Simulation summary

Calculations on EuNiZnAl2 (I4mm, No. 107) with HISS yield a cell volume per atom of 19.0 Å³/atom.
With LDA (VWN), we obtain for B2 rhodium aluminide (Pm-3m, No. 221) (+2% uniaxial strain along [110]) an average DOS within approximately ±0.2 eV of the Fermi level of 0.334 states/eV per atom and an average vF of 4.995 10⁵ m/s.
Calculations on RhPtZnCd (Pmmm, No. 47) with r2SCAN meta-GGA yield a formation energy from the elements of -0.34 eV atom⁻¹.
With HSE06 hybrid DFT, we obtain for gallium orthoniobate (F-43m, No. 216) a bulk modulus K of 96 GPa.
With WC, we obtain for CrAg5 (Cmmm) a magnetic moment of 0.00 μ_B/atom.
Calculations on Ag4SiGeSe5S (Cm, No. 8) with SevenNet-l3i5 (machine-learned potential) yield a formation energy from the elements of -0.23 eV atom⁻¹.
With optB88-vdW, we obtain for Mg3N2 (P63/mmc) (+2% biaxial strain in the (0001) plane) a strain energy Es of 8.369 meV per atom and an average of the two in-plane principal stresses (tension taken as positive) of 4.833 GPa.
With r2SCAN meta-GGA, we obtain for Cd5Se3Te2 (R3m) a unit cell dimension a of 4.458 angstrom, a c-axis lattice parameter of 54.59 angstrom, a calculated density of 5.589 g/cc and an avg. NN distance rNN of 2.690 angstrom.
Calculations on LiGaSbH (P3m1, No. 156) with SevenNet-l3i5+D3(BJ) (machine-learned potential) (remark: without LO-TO splitting) yield a highest Γ-point phonon frequency of 1493 cm⁻¹.
Calculations on antiperovskite Fe3PdN with PET-OMat-S (machine-learned potential) yield a cell volume per atom of 11.6 Å³/atom.
Calculations on Cd2Hg3Te5 (R3m, No. 160) with r2SCAN meta-GGA yield a unit cell dimension a of 4.647 angstrom, a c-axis lattice parameter of 56.79 angstrom, a calculated density of 6.870 g/cc and an avg. NN distance rNN of 2.842 angstrom.
With r2SCAN meta-GGA, we obtain for Sc3Ir2Cu (Cmmm, No. 65) an average DOS within approximately ±0.2 eV of the Fermi level of 0.491 states/eV per atom, a polarization-averaged intraband plasma energy of 5.163 eV and a (ρλ)_avg over directions of 11.05 10⁻¹⁶ Ω m².
With DFT (PBEsol), we obtain for CsTlTeSe4 (Cm, No. 8) a cell volume per atom of 31.3 Å³/atom.
With SOGGA, we obtain for Zn6S5O (Pm) a calculated VBM–CBM gap of 0.92 eV.
With LDA (VWN), we obtain for Ba3BeN2O (P4/mmm, No. 123) a calculated VBM–CBM gap of 0.43 eV.
Calculations on NbZnPt2 (P4/mmm, No. 123) with TM yield a calculated VBM–CBM gap of 0.00 eV.
With r2SCAN+D3(BJ)-ATM, we obtain for Cd3HgSe3Te (Cm, No. 8) a formation energy from the elements of -0.57 eV atom⁻¹.
With HSEsol, we obtain for Y3AgAuIn (I4/mmm, No. 139) a cell volume per atom of 23.8 Å³/atom.
Calculations on TaW2Cr (Imm2, No. 44) with r2SCAN meta-GGA (remark: without LO-TO splitting) yield a highest Γ-point phonon frequency of 298 cm⁻¹.
Calculations on RbNa2H3 (Immm, No. 71) with MACE-MPA-0 (machine-learned potential) yield a cell volume per atom of 18.5 Å³/atom.
With r2SCAN+rVV10, we obtain for Ti2NbAl5 (Pmm2, No. 25) a cell volume per atom of 15.9 Å³/atom.
With BEEF-vdW, we obtain for Mg2Pd2Ga (Immm, No. 71) a lowest q = 0 optical phonon frequency ν_opt (minus sign if imaginary) of 65.15 cm⁻¹.
With HISS, we obtain for K2Na2TiTe4 (C222, No. 21) a calculated VBM–CBM gap of 2.42 eV.
Calculations on KVF2Cl2 (P4/mmm, No. 123) with HSE03 yield a lowest q = 0 optical phonon frequency ν_opt (minus sign if imaginary) of 49.88 cm⁻¹.